{"compound": "Ga2In2AsSb3", "space_group": "Pm", "system": "-2% (100) biaxial strain", "method": "r2SCAN meta-GGA", "strain energy [meV per atom]": 8.993, "mean in-plane stress σ∥ (positive = tensile) [GPa]": -2.410}
{"compound": "AuScCl4", "space_group": "C2/m", "system": "at 6 GPa", "method": "GW (G₀W₀@PBE)", "calculated band gap [eV]": 2.54}